DFT results

[r2SCAN] CaNi3P2 (C2/m, no. 12): plasma frequency = 2.48 eV, rms Fermi velocity = 2.41 ×10⁵ m/s, resistivity times mean free path = 21.7 ×10⁻¹⁶ Ω m², lowest plasma frequency = 1.78 eV, highest plasma frequency = 3.07 eV, resistivity times mean free path along best axis = 14.2 ×10⁻¹⁶ Ω m²
[r2SCAN] Mg4AgGa (C2/m, no. 12): reflectance (450 nm) = 84 %, reflectance (550 nm) = 83 %, reflectance (633 nm) = 83 %, reflectance (650 nm) = 83 %